DFT results

[r2SCAN+rVV10] NH3 adsorbate on the unpassivated Ta-terminated θ-TaN(0001) surface, molecularly adsorbed at 1.12 per nm² (remark: the surface is metastable, as it has a lower form): net atoms-in-molecules (Bader) charge on the adsorbate = 0.04 e, adsorbate-induced work-function shift, Δφ = -1.01 eV
[rev-vdW-DF2] reaction Mo((CH3)3CN)2(N(CH3)2)2* → Mo(CH3C(CH2)(CH3)N)((CH3)3CN)(N(CH3)2)2* + H* on Mo(110) precovered with 3.4 C2H5 per nm², lateral cell area: 1.75 nm² (remark: this method missed its lab check on clean surfaces' barriers; the layer rearranges into a higher form than its reference, and a lower one may exist): energy barrier for the surface reaction from the adsorbed initial state = 0.72 eV, E_TS − E(gas-phase reactant) = -1.56 eV, transition-state destabilization relative to the clean surface, both energies referenced to the gas (positive = less stable) = 2.36 eV
[r2SCAN+rVV10] O3 adsorbed on the bare (111) facet of Ni, molecularly adsorbed at 1.20 per nm² (remark: a lower site may have been missed; at best metastable, as a reacted form is lower in r2SCAN+rVV10): shortest bond from adsorbate O to surface Ni = 1.89 Å, largest Δd(O-O) on adsorption = 0.206 Å
[r2SCAN ΔSCF on r2SCAN+rVV10 geometries] bare (001) β-Mo2N, surface N atom (bonded to 5 Mo; level with the surface's top heavy atom; one of 8 alike) (remark: its lab check passed, but had no case like this): binding energy E_b of the nitrogen 1s level with respect to the Fermi energy after calibration to one experimental line = 397.76 eV, N 1s binding energy shift relative to the substrate peak = -0.26 eV, initial-state term of ΔE_B(N 1s) relative to the substrate line = -0.14 eV, core-hole screening contribution to the N 1s BE shift relative to the substrate signal = -0.12 eV
[RPBE on r2SCAN geometries] moly disilicide (MoSi2) in I4/mmm, vacancy-mediated Zn diffusion, substituting for Si, as a complex with a vacant Si site (remark: not checked against measurements; activation energies built on it missed their lab check): in-plane migration barrier, (001) plane = 0.48 eV, upper bound on the migration barrier for three-dimensional diffusion = 1.27 eV, maximum saddle-point energy of the dopant-moving jumps, with the lowest dopant–vacancy pair as zero = 0.33 eV
[r2SCAN+rVV10//rev-vdW-DF2] WF(a) → W(a) + F(a) dissociation step on the Si-terminated (112) facet of tetragonal WSi2 (remark: the same calculation in rev-vdW-DF2 missed its lab check): energy barrier for the surface reaction from the adsorbed initial state = 1.09 eV
[ωB97X-D3(BJ)] gaseous SFBr, name: bromofluorosulfur: Hirshfeld charge on S = 0.12 e, Hirshfeld charge on F = -0.11 e, Hirshfeld charge on Br = -0.01 e
[HSE06 on r2SCAN geometries] amorphous Ga-Zn oxide (Ga:Zn = 5:1), O atom (bonded to 3 Ga; 3.59 Å from the defect) at interstitial H (charge -1; as a hydroxyl; nearest metals Zn at 2.4 Å, Ga at 2.4 Å, Ga at 2.9 Å, Ga at 3.1 Å and Ga at 3.6 Å) (remark: such values missed their lab check; a learned potential made the glass; metals trap two of the electrons, and in HSE06 such forms are almost never as stable as charge +1; includes a lasting rearrangement of the glass): ¹⁷O quadrupole coupling constant (C_Q) = 6.33 MHz